Task: estimate the ωB97M-V/SMD//B3LYP-D4 with no outer waters result for aqueous [Cr(C6H5N3)(OH)(H2O)4]²⁺ (octahedral, quartet, ligand bound by 1 ring N, protonated at ring N; ligand, in any protonation state: benzotriazole).
Answer: HOMO energy -9.372 eV, LUMO energy (may be a diffuse state) -0.132 eV, continuum solvation energy -858.5 kJ/mol and dipole moment (about the center of mass) 16.51 D

Task: estimate the r2SCAN result for the 30° Shockley partial on (0001) in hexagonal AlN (P63mc, No. 186) (Burgers vector 1/3⟨1-100⟩, line along ⟨11-20⟩, glide plane (0001), core structure: Al core: glide set, with its core atoms paired along the line; N core: glide set, unreconstructed, dipole array with cores 14 Å apart) (remark: not checked against measurements).
Answer: prelogarithmic elastic factor 0.226 eV/Å and excess volume per unit length (mean of the Al and N cores) 1.7 Å³/Å